First-principles data

| Compound | Symmetry | Case | Method | WF [eV] |
|---|---|---|---|---|
| Fe<sub>2</sub>Co(10-12) surface | P-3m1 | - | r2SCAN meta-GGA | 4.3 |
| Al<sub>2</sub>TaS<sub>6</sub>(2-1-12) surface | P-31m | - | r²SCAN+D4 | 6.1 |
| Cu3Al | I4/mmm | (112) surface | r2SCAN meta-GGA | 4.9 |
| Sr<sub>2</sub>BeSb<sub>2</sub>(011) surface | Pmmn | - | r²SCAN+rVV10 | 2.9 |
| MoNiB | Pnma | (001) surface, no spin | r2SCAN meta-GGA | 4.8 |
| Y<sub>2</sub>ReIr<sub>3</sub>(21-31) surface | R-3m | - | r2SCAN meta-GGA | 3.5 |
| Rh<sub>5</sub>Bi<sub>8</sub>(10-1) surface | P-1 | - | r²SCAN+rVV10 | 4.3 |
| Mg<sub>2</sub>PtIn(10-13) surface | P6<sub>3</sub>/mmc | - | r2SCAN meta-GGA | 3.9 |
| NaMo<sub>2</sub>O<sub>5</sub>(001) surface | P-1 | - | r2SCAN meta-GGA | 3.2 |
| V<sub>3</sub>Ni<sub>2</sub>Si(111) surface | Fd-3m | - | r2SCAN meta-GGA | 4.8 |
| ZrGeSi(010) surface | Cmcm | - | r2SCAN meta-GGA | 4.2 |
| TaGaAl2 | I4/mmm | (110) surface | r2SCAN meta-GGA | 4.0 |
| Sc2WAl3 | P4332 | (310) surface | r2SCAN meta-GGA | 3.8 |
| Ti<sub>2</sub>GaAl(111) surface | P4/mmm | - | r2SCAN meta-GGA | 4.3 |
| MnNi3Sn2 | P-3m1 | (0001) surface | r2SCAN meta-GGA | 4.5 |
| TiWC<sub>2</sub>(10-10) surface | P6<sub>3</sub>/mmc | - | r2SCAN meta-GGA | 4.2 |
| A15 Zr<sub>3</sub>Sn(310) surface | - | - | r2SCAN meta-GGA | 3.7 |
| Mg<sub>2</sub>Ta<sub>2</sub>C<sub>3</sub>(0001) surface | R-3m | - | DFT-LDA | 3.8 |
| Ti3BeGe4Sb2 | P4/nmm | (103) surface | r2SCAN meta-GGA | 4.6 |
| Nb24As17S10 | Cm | (001) surface | r2SCAN meta-GGA | 6.0 |
| PaAl3 | Pm-3m | (211) surface | r2SCAN meta-GGA | 3.6 |
| FePd<sub>13</sub>(100) surface | C2/m | - | r2SCAN meta-GGA | 4.9 |
| Ti<sub>2</sub>MnAl(100) surface | Pmma | spin polarization neglected | r2SCAN meta-GGA | 4.2 |
| YZrRe<sub>2</sub>Os<sub>2</sub>(010) surface | Cmc2<sub>1</sub> | - | r2SCAN meta-GGA | 3.4 |